First-principles data

non-crystalline InGaZnO4, Zn atom (bonded to 5 O; 2.37 Å from the defect) at interstitial H (charge -1; as H on metal; nearest metals Zn at 1.7 Å, In at 1.9 Å, Zn at 2.4 Å, In at 3.1 Å and Ga at 3.5 Å) / HSE06 on r²SCAN geometries (remark: such values missed their lab check; a learned potential made the glass; usually not the lowest form at this charge) / quadrupole coupling C_Q of ⁶⁷Zn -12.4 MHz